First-principles data

| Compound | Space group | Case | Method | Remark | Result |
|---|---|---|---|---|---|
| Mn4N3 | I4/mmm, #139 | Cr at the Mn position (CrMn) (5-fold site), 1-in-20 replacement | HSE06 | - | net spin moment of the cell 1.702 μB; largest spin moment on one atom 3.786 μB |
| MgTl2ZnF6 | Fm-3m, #225 | Au at the Zn position (AuZn), 1-in-4 replacement | B3PW91 | - | net spin moment of the cell 1 μB |
| zinc blende beryllium selenide | F-43m, #216 | Si at the Se position (SiSe), 1-in-27 replacement | r2SCAN | - | net spin moment of the cell 2 μB; largest spin moment on one atom 0.489 μB |
| MnCo2Ge | P4/mmm, #123 | Si at the Ge position (SiGe), 25% Si-doped | HSEsol | doubtful: the cells may differ in a second way, such as a distortion that only some of them made, so their differences needn't come from the stated change | net spin moment of the cell 22.76 μB; largest spin moment on one atom 3.592 μB |
| RbBrCl2 | P6_3/mmc, #194 | Se at the Br position (SeBr), 1-in-8 replacement | r2SCAN | - | net spin moment of the cell 1 μB; largest spin moment on one atom 0.494 μB |
| KNaPtTe2 | Cmc2_1, #36 | Br at the Te position (BrTe) (7-fold site), 1-in-12 replacement | r2SCAN+D3(BJ)-ATM | - | net spin moment of the cell 1 μB; largest spin moment on one atom 0.215 μB |
| BaSi4O9 | P-6c2, #188 | Be at the Si position (BeSi) (4-fold site), 1-in-8 replacement | r2SCAN | - | net spin moment of the cell 2 μB; largest spin moment on one atom 0.662 μB |
| Br2ITi | Ama2 | neutral Ti antisite on the I site, 32-atom supercell | HSE06+D3(BJ) | doubtful | net spin moment of the cell 3 μB; largest spin moment on one atom 0.848 μB |
| MgB2GeO6 | R-3, #148 | neutral missing B atom (VB), 40-site supercell | r2SCAN | - | net spin moment of the cell 3 μB; largest spin moment on one atom 0.791 μB |
| rutile-type zirconium dioxide | - | F at the O position (FO), 12.5% F-doped | PBEsol | doubtful | net spin moment of the cell 0.479 μB; largest spin moment on one atom 0.078 μB |
| iron chlorine boracite (Fe3B7O13Cl) | R3c, #161 | neutral missing B atom (VB) (site 3 of 3), 48-site supercell | r2SCAN | - | net spin moment of the cell 27 μB; largest spin moment on one atom 3.718 μB |
| K5PtAuO2 | P4/mmm | neutral K vacancy (14-fold site), 36-atom cell | PBEsol | doubtful: the moment doesn't fit the electron count, so bands are partly filled on this k-mesh | net spin moment of the cell 1.222 μB; largest spin moment on one atom 0.213 μB |